Calculated properties

With DFT (PBEsol), we obtain for ZnHfN2 (P3m1) a formation energy per atom of -1.06 eV per atom.
With r2SCAN meta-GGA, we obtain for ilmenite FeTiO₃ (#148) a formation energy per atom of -2.58 eV per atom. Experimentally, it has a formation enthalpy of -1231.2 kJ/mol (ilmenite, 298.15 K).